Simulation summary

ωB97M-V//ωB97X-D3(BJ) predicts that the gas-phase dissociation WCp(CO)⁻ → WCp⁻ + CO (remark: not checked against measurements; a ground state's spin is unsure; spin-contaminated; the ion may have a lower form) has a dissociation energy at 0 K of 2.50 eV.
rev-vdW-DF2 gives the reaction MoF* → Mo* + F* on Mo/Si-terminated tetragonal MoSi2(110) a Mo-F distance in the transition state (breaking bond) of 2.12 Å, a magnitude of the transition state's imaginary frequency (rigid slab) of 117 cm-1, a net Bader charge on the adsorbate in the transition state of -0.54 e and a zero-point correction to the forward barrier of -0.02 eV.
DFT-PBEsol gives the band of the bend of OH bonded to Si (mixed with the Si-O stretch of OH bonded to Si; motion of the slab's own bonds; the higher in wavenumber of 2 such; one mode per cell) at the reacting site before the step O-H* + O-Hf(NEtMe)3* → (O)2Hf(NEtMe)2* + HNEtMe (earlier: Hf(NEtMe)4 binds at O-H and loses NEtMe as HNEtMe) on OH-terminated amorphous SiO2 (4.1 OH nm⁻²) (cell area 1.5 nm²) (remark: not checked against measurements; one small patch, and a learned potential made the glass) an infrared intensity (per cell, field normal to the surface) of 1.6 km/mol.
transition-state theory on r2SCAN+rVV10 gives the reaction SiH3CH3(g) → SiH3* + CH3* (dissociative adsorption) at the two atoms of one dimer (bare Ge and bare Ge) on H/Si(001)-(2×1), H-covered everywhere but the reaction site (2.36 nm² surface cell) (remark: this method missed its lab check on barriers) a log10 of the rate constant of crossing the barrier in s⁻¹ (from the adsorbed state, 800 °C) of 5.3 and a log10 of the rate constant of crossing the barrier in s⁻¹ (from the adsorbed state, 1000 °C) of 6.4.
PBEsol + Landauer transport gives the fcc Cu(111)/hcp Ti(0001)/fcc Cu(111) junction with 2 atomic layers of Ti (stack listed bottom to top, 4:3:4 surface unit cells, maximum strain 0.4%, twist between close-packed rows of successive crystals 30° then 30°, leads twinned) (remark: the same calculation in r2SCAN missed its lab check on sharp joins of pure metals; an idealized interface; a lower structure may exist) a specific resistance of 2.28 fΩ m², a mean electron reflection probability of 71.8 % and a Landauer conductance per area of 0.3150 ×10¹⁵ S/m².
LAK on r2SCAN geometries gives an O atom (neighbours Zn at 1.96 Å (which has 4 O), Zn at 1.97 Å (4 O), Zn at 2.00 Å (5 O), Zn at 2.03 Å (5 O); 2.54 Å from the defect) at interstitial H (charge 0; as H on metal; nearest metals Zn at 1.8 Å, Zn at 2.4 Å, Zn at 2.4 Å, Zn at 2.7 Å and Zn at 3.1 Å) in amorphous In-Ga-Zn oxide (In:Ga:Zn = 1:1:2) (remark: a learned potential made the glass; this form is never the stable one in HSE06) a net s spin on the atom (in its PAW sphere) of 0.004 electrons and a net p spin on the atom (in its PAW sphere) of 0.074 electrons.
harmonic transition-state theory on optB88-vdW//rev-vdW-DF2 predicts that the surface reaction CH3NHC_ads → CH3NC_ads + H_ads on CoAl(110), Al/Co termination (remark: the same calculation in rev-vdW-DF2 missed its lab check on barriers) has a log10 of the forward rate constant in s⁻¹ (200 °C) of -0.3, a log10 of the forward rate constant in s⁻¹ (300 °C) of 2.0, a log10 of the forward rate constant in s⁻¹ (400 °C) of 3.6 and a log10 of the backward rate constant in s⁻¹ (300 °C, per site at unit coverages) of -0.2.
r2SCAN+rVV10//rev-vdW-DF2 gives the reaction CH2N* → CH2* + N* on Ni(111) (remark: not checked against measurements) a reaction energy (each species adsorbed separately) of 0.47 eV.